Calculated properties

| formula | symmetry | case | method | remark | result |
|---|---|---|---|---|---|
| OH-terminated 4H-SiC(0001) (one OH per surface Si atom) | - | B atom (bonded to 3 F, and to O of the surface) of intact adsorbed BF3, coverage 1.02 per nm² | HSE06 ΔSCF on r2SCAN+rVV10 geometries | not checked against measurements; an idealized termination | B 1s XPS peak shift in binding energy, referenced to B with 3 bonded F neighbours in BF3 vapour -3.54 eV |
| h-BN | P63/mmc | interstitial H, at the measured lattice, charge +1, atom: B with 3 N at 1.42 to 1.53 Å, 2.0 Å from the defect | PBEsol ΔSCF on r2SCAN geometries | such values missed their lab check, which had only other elements | B 1s binding energy shift with respect to the pristine bulk 1.63 eV |